Calculated properties

formula	space group	theory	remark	excess enthalpy over a mechanical mixture of C2/m Mn₂V₂O₇ and C2/m Mn₂P₂O₇ [meV/atom]
Mn₂VPO₇	Cm	r2SCAN meta-GGA	doubtful: it includes the strain energy of another functional's geometry	-16.47